When Co3Ga4 (space group C2/m) is calculated with r²SCAN, the Co 3d PDOS at EF (states/eV/Co atom) is 0.35, the Ga 4s PDOS at EF (states/eV/Ga atom) is 0.021 and the Ga 4p PDOS at EF (states/eV/Ga atom) is 0.11. We ran r²SCAN on Sr2Rh3Zn (space group R-3m) and found that its Sr 4d PDOS at EF (states/eV/Sr atom) is 0.15, its Rh 4d PDOS at EF (states/eV/Rh atom) is 0.84 and its Zn 3d PDOS at EF (states/eV/Zn atom) is 0.017. We ran r²SCAN on PtCu2Zn6 (space group P-3m1) and found that its Pt 5d PDOS at EF (states/eV/Pt atom) is 0.15, its Cu 3d PDOS at EF (states/eV/Cu atom) is 0.054 and its Zn 3d PDOS at EF (states/eV/Zn atom) is 0.005. When FeCo4Ge (space group C2/m) is calculated with r²SCAN, the Fe 3d PDOS at EF (states/eV/Fe atom) is 0.23, the Co 3d PDOS at EF (states/eV/Co atom) is 0.88, the Ge 4s PDOS at EF (states/eV/Ge atom) is 0.048 and the Ge 4p PDOS at EF (states/eV/Ge atom) is 0.21. We ran r²SCAN on Er5Ir4Si10 (space group P4/mbm) and found that its Er 5d PDOS at EF (states/eV/Er atom) is 0.45, its Ir 5d PDOS at EF (states/eV/Ir atom) is 0.32 and its Si 3p PDOS at EF (states/eV/Si atom) is 0.23. When Ba5H4S2 (space group R-3m) is calculated with r²SCAN+rVV10, the Ba 5d PDOS at EF (states/eV/Ba atom) is 0.65, the H 1s PDOS at EF (states/eV/H atom) is 0.024 and the S 3p PDOS at EF (states/eV/S atom) is 0.039. We ran r²SCAN on SrRh2Ga2 (space group Fddd) and found that its Sr 4d PDOS at EF (states/eV/Sr atom) is 0.012, its Rh 4d PDOS at EF (states/eV/Rh atom) is 0.015, its Ga 4s PDOS at EF (states/eV/Ga atom) is 0.003 and its Ga 4p PDOS at EF (states/eV/Ga atom) is 0.013. We ran r²SCAN on Sc3S (space group Cmcm) and found that its Sc 3d PDOS at EF (states/eV/Sc atom) is 0.81 and its S 3p PDOS at EF (states/eV/S atom) is 0.028. We ran r²SCAN on ZrRuAl (space group Cmcm) and found that its Zr 4d PDOS at EF (states/eV/Zr atom) is 0.56, its Ru 4d PDOS at EF (states/eV/Ru atom) is 0.45 and its Al 3p PDOS at EF (states/eV/Al atom) is 0.42. We ran r²SCAN on GdCu4Ag (space group F-43m) and found that its Gd 5d PDOS at EF (states/eV/Gd atom) is 0.85, its Gd 4f PDOS at EF (states/eV/Gd atom) is 0.037, its Cu 3d PDOS at EF (states/eV/Cu atom) is 0.14 and its Ag 4d PDOS at EF (states/eV/Ag atom) is 0.024. When Mn4GaC2 (space group Cmcm) is calculated with r²SCAN, the Mn 3d PDOS at EF (states/eV/Mn atom) is 0.48, the Ga 4s PDOS at EF (states/eV/Ga atom) is 0.021, the Ga 4p PDOS at EF (states/eV/Ga atom) is 0.21 and the C 2p PDOS at EF (states/eV/C atom) is 0.16. When YScCu10 (space group Pmmm) is calculated with r²SCAN, the Y 4d PDOS at EF (states/eV/Y atom) is 0.82, the Sc 3d PDOS at EF (states/eV/Sc atom) is 1.05 and the Cu 3d PDOS at EF (states/eV/Cu atom) is 0.14.